Crystal; Symmetry; Case; Functional; Remark; Result
ScHfCuGa intermetallic; F-43m, #216; (110)-oriented surface, 9.2 Å slab; r2SCAN; -; surface energy σ 1.51 J m-2
trirutile MgBi2O6; -; substitutional Sb on the Bi site, 25% Sb doping; r2SCAN; -; calculated occupied-unoccupied gap 0.343 eV
In5P3S3; Pmm2, #25; -; r2SCAN; -; "absorption edge at α = 10 μm⁻¹ 2.712 eV; reflectance (589 nm) 25.82 %; n(589 nm) 3.045; optical extinction coefficient at a wavelength of 589 nm 0.239; n(193 nm) 1.810; optical extinction coefficient at a wavelength of 193 nm 2.116"
Pd3Au2AgSn6 intermetallic; C2/m, #12; substitutional Cd on the Sn site (next to 2 Ag, 1 Au and 3 Pd), substitution level 1/18; r2SCAN; -; "unit-cell parameter a 13.40 Å; b-axis lattice constant 4.181 Å; lattice parameter c 9.167 Å; ⟨d_NN⟩ (dopant site, 6-fold coordination) 2.823 Å; relative change in volume per atom -0.321 %"
YbNi4P2; P42/mnm; (001) surface, 8.8 Å film; r2SCAN; -; "mean nearest-neighbour (NN) spacing 2.303 Å; z_max − z_min of the slab's atomic positions 7.472 Å; minimum interatomic distance 2.172 Å"
Sr2CdAl7 intermetallic; P-4m2, #115; -; OFR2; -; DOS within ~0.4 eV of E_F 0.239 states/eV per atom
hafnium titanium antimonide HfTi2Sb; Cmcm, #63; (001)-oriented surface, 7.8 Å slab; MS-PBEl; -; calculated E_g 0.00 eV
zirconium hafnium sulfide ZrHf2S; Cmcm, #63; -; PBEsol; -; Debye temperature derived from elastic moduli 307.2 K
potassium manganese hydride K3MnH5; I4/mcm, #140; neutral K vacancy (10-fold site), 36 atoms per supercell; r2SCAN; not the ground state; "calculated largest spacing between adjacent energy levels near the Fermi level 0.969 eV; calculated occupied-unoccupied gap 0.000 eV"
Pt8Pd intermetallic; I4/mmm, #139; (110)-oriented surface, 5.9 Å slab; PET-MAD-S 1.6 (machine-learned potential); -; surface energy σ 1.91 J m-2
Al2Ge2O7(001) slab; C2/c, #15; 9.1 Å slab; LDA; -; IP 8.19 eV
Co4Ni intermetallic; Immm, #71; -; PBEsol; -; "polycrystalline longitudinal elastic wave velocity v_l 6.470 km s⁻¹; transverse elastic wave velocity in the polycrystal 3.493 km s⁻¹; Debye temperature derived from elastic moduli 531.6 K"
FeCo3B2; Fmm2; -; PBEsol; -; E_form -0.32 eV per atom
Y5PtAu4 intermetallic; P4/mmm, #123; (110)-oriented surface, 7.5 Å slab; r2SCAN; -; surface energy σ 1.10 J m-2
In3GaAs2Sb2; Pmm2, #25; substitutional Te on the Sb site, substitution level 1/8; r2SCAN; -; substitution energy E_sub 0.00 eV
Mg3Au12In intermetallic; P4/mmm, #123; -; r²SCAN+rVV10; -; DOS within ~0.4 eV of E_F 0.305 states/eV per atom
cesium potassium sodium telluride CsKNa2Te2; P4mm, #99; neutral Na vacancy, 24 atoms per supercell; mTASK; -; largest on-site spin moment 0.157 μ_B
VMnIr2 intermetallic; P4/mmm, #123; neutral Mn vacancy, 32 atoms per supercell; r2SCAN; doubtful; "DOS within ~0.4 eV of E_F 0.854 states/eV per atom; DOS spin polarization near E_F -27.10 %; total spin magnetic moment of the cell 13.78 μ_B"
potassium sodium phosphide KNa2P; Pmmn, #59; (100)-oriented surface, 9.8 Å slab; PBEsol+D3(BJ); -; conduction band minimum below the vacuum level 2.30 eV
YNiSi; I41md; Co substituting for Ni, 1 in 10; PET-OMat-S (machine-learned potential); -; substitution energy E_sub 0.44 eV
magnesium cadmium zinc oxide Mg3CdZn4O8; P3m1, #156; neutral O vacancy (site 6 of 8), vs. pure elements, 48 atoms/cell; MACE-MPA-0 (machine-learned potential); -; formation enthalpy 5.24 eV
NbRu2In intermetallic; Fm-3m, #225; -; revTPSS; -; calculated E_g 0.00 eV
InSbSe; Cm, #8; substitutional Bi on the Se site (site 2 of 2), substitution level 1/12; rev-vdW-DF2; -; substitution energy E_sub 1.83 eV
In4Ga4Se7Te; P1, #1; neutral Te antisite on the In site (site 4 of 4), 32 atoms per supercell; rVV10; -; "total spin magnetic moment of the cell 0.999 μ_B; largest on-site spin moment 0.297 μ_B"